{"formula": "ordered Hf0.5Zr0.5O2", "sg": "Pc", "case": "N_O, at an O site coordinated by 2 Hf and 2 Zr (mean distance 2.19 Å), magnetic moment 1 μB in charge state +4 and 0 μB in charge state +3", "xc": "HISS + one-dimensional multiphonon theory with HSE06 coupling", "remark": "it has rearranged away from the named sites; one charge is never the lowest (negative U); the host also self-traps holes; the repulsion is overstated; such values missed their lab check badly, and real capture can be far faster", "direct multiphonon capture cross-section at 300 K (hole capture at charge +3) [cm²]": 5.5e-19}
{"formula": "wurtzite AlN", "sg": "P6_3mc", "case": "(Zn_Al–V_Al) defect complex, μ_tot(q = +1) = 3 μB, μ_tot(q = 0) = 2 μB", "xc": "DD-r2SCAN + one-dimensional multiphonon theory with HSE06 coupling", "remark": "the same atoms are lower as another defect; the spin is unsure; may be a broken-symmetry spin state; from an extrapolated curve; near or past the s-wave limit, so it only shows fast capture; such values missed their lab check badly, and real capture can be far faster", "direct multiphonon capture cross-section at 300 K (hole capture at charge 0) [cm²]": 3.1e-14}
{"formula": "rutile TiO2", "case": "Hg_Ti, total magnetic moment 0 μB for q = 0 and 1 μB for q = -1, metastable configuration at q = 0", "xc": "HISS + one-dimensional multiphonon theory with HSE06 coupling", "remark": "one charge is never the lowest (negative U); depends on the cell's size; such values missed their lab check badly, and real capture can be far faster", "direct multiphonon capture cross-section at 300 K (electron capture at charge 0) [cm²]": 2e-20}
{"formula": "diamond cubic Si", "case": "(S_Si–O_i) defect complex, μ_tot(q = +2) = 0 μB, μ_tot(q = +1) = 1 μB", "xc": "HSE06 + one-dimensional multiphonon theory", "remark": "such values missed their lab check badly, and real capture can be far faster", "direct multiphonon capture cross-section at 300 K (hole capture at charge +1) [cm²]": 5.5e-18, "direct multiphonon capture cross-section at 150 K (hole capture at charge +1) [cm²]": 2.9e-19, "direct multiphonon capture cross-section at 450 K (hole capture at charge +1) [cm²]": 2.7e-17, "direct multiphonon capture coefficient at 300 K (hole capture at charge +1) [cm³/s]": 8.5e-11, "activation energy of the capture cross-section near 300 K (hole capture at charge +1) [eV]": 0.11}
{"formula": "beta-Ga2O3", "sg": "C2/m", "case": "N on O's site next to a vacancy of Ga, on the Ga site with 4 O neighbours at a mean 1.84 Å and the O site with 3 Ga neighbours at a mean 1.87 Å, net spin 1 μB at charge -1 and 0 μB at charge -2, in a metastable form at charge -1", "xc": "r2SCAN + one-dimensional multiphonon theory with HSE06 coupling", "remark": "one charge is never the lowest (negative U); such values missed their lab check badly, and real capture can be far faster", "direct multiphonon capture cross-section at 300 K (electron capture at charge -1) [cm²]": 3.6e-17}
{"formula": "hexagonal GaN", "case": "(Li_Ga–Be_i) defect complex, μ_tot(q = +1) = 1 μB, μ_tot(q = 0) = 0 μB", "xc": "HISS + one-dimensional multiphonon theory with HSE06 coupling", "remark": "it has rearranged away from the named sites; the same atoms are lower as another defect; near or past the s-wave limit, so it only shows fast capture; such values missed their lab check badly, and real capture can be far faster", "direct multiphonon capture cross-section at 300 K (hole capture at charge 0) [cm²]": 5.5e-14}
{"formula": "α-CaF2", "case": "Y_Ca, μ_tot(q = +1) = 0 μB, μ_tot(q = 0) = 1 μB", "xc": "r2SCAN + one-dimensional multiphonon theory with HSE06 coupling", "remark": "one charge is never the lowest (negative U); from an extrapolated curve; other routes probably dominate; such values missed their lab check badly, and real capture can be far faster", "direct multiphonon capture cross-section at 300 K (electron capture at charge +1) [cm²]": 1.3e-15}
{"formula": "rutile SnO2", "case": "In_Sn, μ_tot(q = 0) = 1 μB, μ_tot(q = -1) = 0 μB", "xc": "HISS + one-dimensional multiphonon theory with HSE06 coupling", "remark": "other routes probably dominate; such values missed their lab check badly, and real capture can be far faster", "direct multiphonon capture cross-section at 300 K (electron capture at charge 0) [cm²]": 6.6e-24}
{"formula": "bixbyite In2O3", "sg": "Ia-3", "case": "Br_O, μ_tot(q = +2) = 1 μB, μ_tot(q = +1) = 0 μB", "xc": "HISS + one-dimensional multiphonon theory with HSE06 coupling", "remark": "other routes probably dominate; such values missed their lab check badly, and real capture can be far faster", "direct multiphonon capture cross-section at 300 K (electron capture at charge +2) [cm²]": 2.7e-18}
{"formula": "Ga1 In1 O4 Zn1", "sg": "P2/m", "case": "(Sn_In–Zn_Ga) defect complex, ordered cation arrangement, at the In site with 6 O nearest neighbours, mean distance 2.19 Å, net magnetization 1 μB in charge state +1 and 0 μB in charge state 0", "xc": "DD-r2SCAN + one-dimensional multiphonon theory with HSE06 coupling", "remark": "the carrier changes its orbital on the way; from an extrapolated curve; such values missed their lab check badly, and real capture can be far faster", "direct multiphonon capture cross-section at 300 K (hole capture at charge 0) [cm²]": 7.4e-16}
{"formula": "cubic Y2O3", "case": "Ni_Y, Y site type: 6 × O at mean 2.28 Å, spin polarization 0 μB at q = +1 and 1 μB at q = 0", "xc": "HSE06 + one-dimensional multiphonon theory", "remark": "a lower electronic state was found; the host also self-traps holes; such values missed their lab check badly, and real capture can be far faster", "direct multiphonon capture cross-section at 300 K (hole capture at charge 0) [cm²]": 1.9e-16, "direct multiphonon capture cross-section at 150 K (hole capture at charge 0) [cm²]": 2.5e-16, "direct multiphonon capture cross-section at 450 K (hole capture at charge 0) [cm²]": 1.6e-16, "direct multiphonon capture coefficient at 300 K (hole capture at charge 0) [cm³/s]": 1.3e-09, "activation energy of the capture cross-section near 300 K (hole capture at charge 0) [eV]": -0.01}
{"formula": "monoclinic HfO2", "sg": "P21/c", "case": "Ta on Hf's site next to interstitial H, net spin 0 μB at charge +2 and 1 μB at charge +1, in a metastable form at charge +1", "xc": "r2SCAN + one-dimensional multiphonon theory with HSE06 coupling", "remark": "one charge is never the lowest (negative U); the pair isn't bound at some charges; from an extrapolated curve; near or past the s-wave limit, so it only shows fast capture; such values missed their lab check badly, and real capture can be far faster", "direct multiphonon capture cross-section at 300 K (electron capture at charge +2) [cm²]": 9.8e-13}
{"formula": "c-BN", "case": "B_i, total magnetic moment 0 μB for q = +1 and 1 μB for q = 0, metastable configuration at q = +1", "xc": "r2SCAN + one-dimensional multiphonon theory with HSE06 coupling", "remark": "the carrier changes its orbital on the way; one vibration describes it poorly; from an extrapolated curve; other routes probably dominate; near or past the s-wave limit, so it only shows fast capture; such values missed their lab check badly, and real capture can be far faster", "direct multiphonon capture cross-section at 300 K (electron capture at charge +1) [cm²]": 4.4e-13}
{"formula": "m-ZrO2", "case": "As_Zr, μ_tot(q = +1) = 0 μB, μ_tot(q = 0) = 1 μB", "xc": "HISS + one-dimensional multiphonon theory with HSE06 coupling", "remark": "one charge is never the lowest (negative U); one vibration describes it poorly; the carrier changes its orbital on the way; the host also self-traps holes; depends on where the coupling is taken; such values missed their lab check badly, and real capture can be far faster", "direct multiphonon capture cross-section at 300 K (hole capture at charge 0) [cm²]": 2.8e-19}
{"formula": "zinc-blende GaAs", "sg": "F-43m", "case": "S on As's site next to interstitial H, net spin 0 μB at charge +2 and 1 μB at charge +1, in a metastable form at charge +1", "xc": "HSE06 + one-dimensional multiphonon theory", "remark": "one charge is never the lowest (negative U); the pair isn't bound at some charges; from an extrapolated curve; such values missed their lab check badly, and real capture can be far faster", "direct multiphonon capture cross-section at 300 K (electron capture at charge +2) [cm²]": 3e-13, "direct multiphonon capture cross-section at 150 K (electron capture at charge +2) [cm²]": 5.9e-13, "direct multiphonon capture cross-section at 450 K (electron capture at charge +2) [cm²]": 1.9e-13, "direct multiphonon capture coefficient at 300 K (electron capture at charge +2) [cm³/s]": 1.4e-05, "activation energy of the capture cross-section near 300 K (electron capture at charge +2) [eV]": -0.03}
{"formula": "β-Si3N4", "case": "(Al_Si–Si_N) defect complex, N site in a shell of 3 Si, mean radius 1.74 Å, charge states 0 and -1 with net moments of 0 μB and 1 μB respectively, the 0 state being metastable", "xc": "r2SCAN + one-dimensional multiphonon theory with HSE06 coupling", "remark": "one charge is never the lowest (negative U); the pair isn't bound at some charges; other routes probably dominate; depends on where the coupling is taken; such values missed their lab check badly, and real capture can be far faster", "direct multiphonon capture cross-section at 300 K (hole capture at charge -1) [cm²]": 1.1e-17}
{"formula": "4H-SiC", "sg": "P6_3mc", "case": "(P_C–C_i) defect complex, at the k site of the C sublattice, magnetization 1 μB (charge state +2) and 0 μB (charge state +1), metastable geometry in charge state +1", "xc": "DD-r2SCAN + one-dimensional multiphonon theory with HSE06 coupling", "remark": "the pair isn't bound at some charges; such values missed their lab check badly, and real capture can be far faster", "direct multiphonon capture cross-section at 300 K (hole capture at charge +1) [cm²]": 6.2e-20}
{"formula": "alpha-Al2O3", "sg": "R-3c", "case": "Li_Al, μ_tot(q = 0) = 0 μB, μ_tot(q = -1) = 1 μB", "xc": "HSE06 + one-dimensional multiphonon theory", "remark": "one vibration describes it poorly; from an extrapolated curve; other routes probably dominate; such values missed their lab check badly, and real capture can be far faster", "direct multiphonon capture cross-section at 300 K (hole capture at charge -1) [cm²]": 3.9e-19, "direct multiphonon capture cross-section at 450 K (hole capture at charge -1) [cm²]": 5.6e-17, "direct multiphonon capture coefficient at 300 K (hole capture at charge -1) [cm³/s]": 3.1e-12, "activation energy of the capture cross-section near 300 K (hole capture at charge -1) [eV]": 0.39}
{"formula": "zincite (ZnO)", "case": "(Ag_Zn–V_Zn) defect complex, μ_tot(q = 0) = 1 μB, μ_tot(q = -1) = 0 μB", "xc": "HSE06 + one-dimensional multiphonon theory", "remark": "a lower electronic state was found; the carrier changes its orbital on the way; such values missed their lab check badly, and real capture can be far faster", "direct multiphonon capture cross-section at 300 K (electron capture at charge 0) [cm²]": 5.7e-19, "direct multiphonon capture cross-section at 150 K (electron capture at charge 0) [cm²]": 9.2e-20, "direct multiphonon capture cross-section at 450 K (electron capture at charge 0) [cm²]": 2.3e-18, "direct multiphonon capture coefficient at 300 K (electron capture at charge 0) [cm³/s]": 1.4e-11, "activation energy of the capture cross-section near 300 K (electron capture at charge 0) [eV]": 0.09}
{"formula": "low quartz (SiO2)", "case": "(F_O–H_i) defect complex, μ_tot(q = +1) = 1 μB, μ_tot(q = 0) = 0 μB", "xc": "r2SCAN + one-dimensional multiphonon theory with HSE06 coupling", "remark": "one charge is never the lowest (negative U); one vibration describes it poorly; other routes probably dominate; such values missed their lab check badly, and real capture can be far faster", "direct multiphonon capture cross-section at 300 K (electron capture at charge +1) [cm²]": 6.8e-22}